[HSE06 on r2SCAN geometries] amorphous In-Ga oxide (In:Ga = 2:1), Ga atom (bonded to 5 O; 3.83 Å from the defect) (the higher in coupling of 2 such) at interstitial H (charge -1; as H on metal; nearest metals Ga at 1.8 Å, In at 1.9 Å, Ga at 2.5 Å, Ga at 2.9 Å and Ga at 3.1 Å) (remark: such values missed their lab check; a learned potential made the glass; usually not the lowest form at this charge): C_Q(⁷¹Ga) = 21.1 MHz
[r2SCAN] non-crystalline In–Ga–Zn oxide with [In]:[Ga]:[Zn] = 2:3:1, Ga atom (bonded to 4 O at 1.80 to 1.94 Å), defect-free, quenched sample 5 (remark: such values missed their lab check; a learned potential made the glass): C_Q(⁷¹Ga) = 26.1 MHz, electric-field-gradient (EFG) asymmetry η = 0.55
[r2SCAN] non-crystalline In-Ga oxide of metal composition In:Ga = 1:2, Ga atom (bonded to 4 O at 1.77 to 1.93 Å), defect-free, quenched sample 7 (remark: such values missed their lab check; a learned potential made the glass): C_Q(⁷¹Ga) = -21.6 MHz, electric-field-gradient (EFG) asymmetry η = 0.35
[HSE06 on r2SCAN geometries] non-crystalline Ga-Zn oxide of metal composition Ga:Zn = 2:1, Ga atom (bonded to 4 O; 3.34 Å from the defect) at an O vacancy with two H 3.4 and 5.8 Å away (charge +2; as one H on metal and a hydroxyl; the missing O was bonded to 2 Ga and 1 Zn; the metals nearest to the vacant site are Ga at 1.7 Å, Ga at 2.0 Å, Zn at 2.2 Å, Ga at 3.3 Å and Zn at 3.4 Å) (remark: such values missed their lab check; a learned potential made the glass; includes a lasting rearrangement of the glass; the sign means little, as η is near 1): C_Q(⁷¹Ga) = 17.9 MHz
[r2SCAN] non-crystalline In–Ga–Zn oxide with [In]:[Ga]:[Zn] = 1:4:1, Ga atom (bonded to 4 O; 3.75 Å from the defect) at an O vacancy (charge +2; the missing O was bonded to 2 Ga and 1 Zn; nearest metals Ga at 2.2 Å, Zn at 2.5 Å, Ga at 2.9 Å, Ga at 3.0 Å and Ga at 3.2 Å) (remark: such values missed their lab check; a learned potential made the glass; includes a lasting rearrangement of the glass): C_Q(⁷¹Ga) = 18.8 MHz, electric-field-gradient (EFG) asymmetry η = 0.19
[r2SCAN] amorphous Ga-Zn oxide (Ga:Zn = 5:1), Ga atom (bonded to 5 O at 1.88 to 2.07 Å), defect-free, quenched sample 7 (remark: such values missed their lab check; a learned potential made the glass; the sign means little, as η is near 1): C_Q(⁷¹Ga) = -22.4 MHz, electric-field-gradient (EFG) asymmetry η = 0.99
[r2SCAN] amorphous In-Ga oxide (In:Ga = 1:5), Ga atom (bonded to 5 O at 1.90 to 1.93 Å), defect-free, quenched sample 4 (remark: such values missed their lab check; a learned potential made the glass): C_Q(⁷¹Ga) = 20.1 MHz, electric-field-gradient (EFG) asymmetry η = 0.42
[r2SCAN] non-crystalline In–Ga–Zn oxide with [In]:[Ga]:[Zn] = 1:1:2, Ga atom (bonded to 4 O; 2.54 Å from the defect) at interstitial H (charge -1; as a hydroxyl; nearest metals Zn at 2.4 Å, Zn at 2.5 Å, Zn at 2.5 Å, Ga at 2.5 Å and Zn at 2.9 Å) (remark: such values missed their lab check; a learned potential made the glass; it may ionize in a larger cell; metals trap two of the electrons, and in HSE06 such forms are almost never as stable as charge +1): C_Q(⁷¹Ga) = -17.7 MHz, electric-field-gradient (EFG) asymmetry η = 0.40